Calculated properties

Compound  Case  Theory  Remark  Atomic spin population (Voronoi partitioning) [electrons]
m-HfO2  S_{O}-Zr_{Hf}, charge +1, spin 1/2, on the O site with 3 Hf at a mean 2.08 Å, about C1 symmetry, nucleus: Hf with 6 O at 2.06 to 2.18 Å and 1 S at 2.44 Å, 2.44 Å from the atom with the most spin  r2SCAN on HSE06 geometries  this charge is never the stable one  -0.003